r2SCAN molecular dynamics gives the recoil ejection of S from the surface of clean Cu(111) surface after addition of 13.7 S/nm² (0.66 nm² slab at 0 K, outermost S with 4 bonds to substrate Cu, launched at 7.492 eV along the outward normal, single run) a kinetic energy of the S along the normal (at 127.1 fs) of 0.24 eV.